Q: What does DFT (r2SCAN) give for orthorhombic CaLaRhPt [No. 38]?
A: The n(La 5d) per atom summed over filled states is 2.2, the mean energy of the filled lanthanum 5d states measured from the Fermi level is -2.15 eV, the n(La 4f) per atom summed over filled states is 0.2, the mean energy of the filled lanthanum 4f states measured from the Fermi level is -1.59 eV, the n(Rh 4d) per atom summed over filled states is 8.6 and the mean energy of the filled rhodium 4d states measured from the Fermi level is -1.72 eV.

Task: estimate the DFT (r2SCAN) result for Cs2KSnF8 [P2/m].
Answer: cesium electric field gradient (V<sub>zz</sub>) -13.2 ×10²¹ V/m², Cs-site field-gradient asymmetry parameter 0.23, magnitude of the Cs quadrupole coupling constant 1.09 MHz, highest Cs NQR frequency 0.233 MHz, potassium electric field gradient (V<sub>zz</sub>) 3.11 ×10²¹ V/m² and K-site field-gradient asymmetry parameter 0.86

Q: What does DFT (r2SCAN) give for tetragonal Nb<sub>6</sub>RhPd [No. 139]?
A: The bulk modulus B is 194 GPa.

Task: estimate the DFT (r2SCAN) result for tetragonal Pd<sub>4</sub>Ag<sub>3</sub>Te [No. 139].
Answer: reflectance at 450 nm 50 %, reflectance at 550 nm 56 %, reflectance at 633 nm 59 % and reflectance at 650 nm 59 %

Q: What does DFT (r2SCAN) give for orthorhombic Fe<sub>5</sub>PdPt<sub>6</sub> [No. 65]?
A: The magnitude of the Pd spin magnetic moment with spin-orbit coupling is 0.32 μB, the magnitude of the Pt spin magnetic moment with spin-orbit coupling is 0.43 μB and the total spin magnetic moment with spin-orbit coupling is 19.13 μB per formula unit.

Task: estimate the r2SCAN+rVV10 shifted to the HSE06 gap result for monoclinic TiTe<sub>5</sub> [No. 8].
Answer: long-wavelength index of refraction 5.40, electronic contribution to the dielectric constant 29.2, refractive index at 589 nm 3.47, birefringence Δn at long wavelengths 3.186, birefringence at 589 nm 0.531 and threshold energy for direct absorption of 1 per micrometer 0.73 eV

Task: estimate the DFT (r2SCAN) result for NbNi4Zn3 [R-3m].
Answer: formation energy from the elements -0.21 eV per atom

Q: What does DFT (r2SCAN) give for tetragonal ZnPtTeO<sub>6</sub> [No. 102]?
A: The stiffness coefficient c<sub>11</sub> is 244 GPa, the stiffness coefficient c<sub>12</sub> is 201 GPa, the stiffness coefficient c<sub>13</sub> is 142 GPa, the stiffness coefficient c<sub>33</sub> is 447 GPa, the stiffness coefficient c<sub>44</sub> is 93.0 GPa and the stiffness coefficient c<sub>66</sub> is 185 GPa.

Task: estimate the DFT (r2SCAN) result for trigonal BaAgAu<sub>2</sub>Ga<sub>2</sub> [No. 164].
Answer: small-sphere absorption in water over the 400–700 nm range 20 μm²/μm³ and small-sphere absorption in water over the 700–1350 nm range 3.6 μm²/μm³

Q: What does DFT (r2SCAN) give for monoclinic Y<sub>3</sub>ScP<sub>4</sub> [No. 13]?
A: The stiffness coefficient c<sub>11</sub> is 174 GPa, the stiffness coefficient c<sub>12</sub> is 45.2 GPa, the stiffness coefficient c<sub>13</sub> is 57.0 GPa, the stiffness coefficient c<sub>22</sub> is 173 GPa, the stiffness coefficient c<sub>23</sub> is 57.1 GPa and the stiffness coefficient c<sub>33</sub> is 162 GPa.

Q: What does DFT (r2SCAN) give for SrCaZnP2 [Cmc21]?
A: The electron effective mass is 0.36 m_0.

Task: estimate the DFT (r2SCAN) result for trigonal NaCoS<sub>2</sub> [No. 164].
Answer: sodium electric field gradient (V<sub>zz</sub>) -0.87 ×10²¹ V/m², Na-site field-gradient asymmetry parameter 0.00, magnitude of the Na quadrupole coupling constant 2.19 MHz, highest Na NQR frequency 1.09 MHz, cobalt electric field gradient (V<sub>zz</sub>) 1.58 ×10²¹ V/m² and Co-site field-gradient asymmetry parameter 0.00

Task: estimate the DFT (r2SCAN) result for tetragonal ScFeCo<sub>2</sub>C [No. 123].
Answer: Bader volume averaged over Sc sites 9.9 Å3, Bader volume averaged over Fe sites 12.3 Å3, Bader volume averaged over Co sites 12.7 Å3 and Bader volume averaged over C sites 8.8 Å3

Q: What does r2SCAN+U shifted to the HSE06 gap give for Ba2LuUO6 [Fm-3m]?
A: The long-wavelength index of refraction is 2.00, the electronic contribution to the dielectric constant is 4.00, the refractive index at 589 nm is 2.04, the Abbe number is 37, the threshold energy for direct absorption of 1 per micrometer is 5.34 eV and the calculated energy difference ΔE (absorption onset minus band gap) is 1.24 eV.

Q: What does DFT (r2SCAN) give for monoclinic ordered Sc<sub>2</sub>Se<sub>0.5</sub>S<sub>2.5</sub> [No. 12]?
A: The stiffness coefficient c<sub>46</sub> is -7.5 GPa.

Task: estimate the r2SCAN+rVV10 result for Sr2BiSb2 [Immm].
Answer: electronic density of states N(E<sub>F</sub>) with SO coupling 0.33 per eV per atom